NaInSn₂ intermetallic [P2₁2₁2₁]
functional: r2SCANh
magnetic moment: 0.00 Bohr magnetons per atom

Mg₂CoTa₂O₈ (magnesium cobalt tantalum oxide) [C2/c]
functional: r2SCAN meta-GGA
E_f: -2.79 eV atom⁻¹

Hf4N3 [R-3m], (10-14) surface
functional: r2SCAN meta-GGA
work function: 3.26 eV

Ba₃O (barium oxide) [R3̄]
functional: r2SCAN meta-GGA
remark: the magnetic order is undecided
magnetic moment: 0.49 Bohr magnetons per atom

Ba3ZnO4 [Pnma]
functional: r2SCANh
E_f: -2.45 eV atom⁻¹

rock salt InN
functional: HSE06 with spin-orbit coupling where it matters, over all directions
electron band mass: 0.11 m_0
experimental value: InN (wurtzite, P63mc): electron mass 0.07 m_e

A15 V₃Au (321) surface [Pm3̄n]
functional: r2SCAN meta-GGA
surface energy γ: 2.36 J/m2

Cu₂ZnSnSe₂S₂ [Fmm2]
functional: r2SCAN, harmonic
highest frequency in the r²SCAN phonon dispersion: 329 cm-1
r2SCAN frequency of the softest cell-doubling mode (imaginary shown as negative): 46 cm-1
upper edge divided by lower edge of the lowest-frequency gap in the r2SCAN phonon spectrum (set to 1 without a gap): 1.04
RMS displacement of Sn along one axis at 0 K (r2SCAN): 0.0385 Å
mean vibration frequency of tin atoms with the r²SCAN meta-GGA: 139 cm-1
Sn-sublattice mean force constant at the r2SCAN level: 187 N/m

RhPd₃Sb₈ (rhodium palladium antimonide) [P2/m]
functional: r2SCAN meta-GGA
r2SCAN electron-phonon resistivity at 300 K in the lowest-resistivity direction: 17.33 μΩ cm

CuGa₅O₈ (copper gallium oxide) [F4̄3m]
functional: r2SCAN+U
cell volume per atom: 10.3 A^3/atom

Pt₃Si₂ (platinum silicide) [Cmcm]
functional: r2SCAN meta-GGA
cell volume per atom: 15.0 A^3/atom

Sc3SiS2 [Immm], (010) surface
functional: r2SCAN meta-GGA
work function: 3.30 eV

Y3Ni4Zn2 [Amm2], element: Zn
functional: PBEsol, harmonic
lowest Γ-point optical phonon frequency (PBEsol, negative if imaginary): 83 cm-1
PBEsol wavenumber of the highest mode at q = 0 with no LO-TO correction: 236 cm-1
lowest cell-doubling zone-boundary phonon frequency from PBEsol (imaginary frequencies given as negative): 49 cm-1
GGA-PBEsol frequency of the leading phonon instability (negative, 0 if absent): 0 cm-1
ω_max (PBEsol phonons): 240 cm-1
average phonon frequency (PBEsol): 138 cm-1

SrAl2SiO3N2 [P212121]
functional: r2SCAN meta-GGA
mass density: 3.63 g/cm³
decomposition energy (negative if stable): 3 meV atom⁻¹
E_coh per atom: 6.08 eV atom⁻¹
experimental value: density 3.701 g/cm³ (orthorhombic, calculated from lattice parameters)

AgCdGaTe₃ (silver cadmium gallium telluride) [I4̄2d]
functional: HSE06 hybrid DFT
calculated bandgap energy: 1.15 eV

ZrGeTe₃ [Pnma], start: HSE06
functional: GW (G0W0 from HSE06)
calculated bandgap energy: 0.38 eV